Y2Pt4P3 in I-4m2 by DFT-r2SCAN -> Re(ε) at 633 nm 3.8, imaginary part of the relative permittivity at 633 nm 15